At the a search for hops corrected in HSE06 (with a learned potential, which alone relaxed some or all structures) level, Li3P11 in Cm (ion: Li, by: vacancy, directions: 1) shows a V_Li hopping barrier E_mig for the easiest percolating pathway at the HSE06 level of 0.64 eV.